First-principles data

[r²SCAN+rVV10] K3Co(OH)6 (space group R-3c): calculated bandgap energy = 2.66 eV
[Boltzmann equation in r²SCAN] LiLuF4 (space group I41/a), temperature: 300: average lattice thermal conductivity at 300 K (r2SCAN) = 5.3 W m-1 K-1, 300 K lattice thermal conductivity (LTC) in the lowest-κ direction from r2SCAN Boltzmann transport calculations = 4.89 W m-1 K-1, κ_L anisotropy (max/min) at 300 K from the r²SCAN phonon BTE = 1.26, mean phonon Γ/ω at 300 K (r2SCAN BTE) = 2.3 %, proportion of κ_L due to wave-like phonon tunnelling at 300 K (Boltzmann equation, r2SCAN) = 8 %; vs experimental value: thermal conductivity 6 W/(m K) (scheelite, 300 K)